DFT results

Task: estimate the r2SCANh result for the barium holmium zinc oxide BaHo₂ZnO₅ (Pnma, #62) (remark: 4f levels left out).
Answer: calculated energy gap 4.5 eV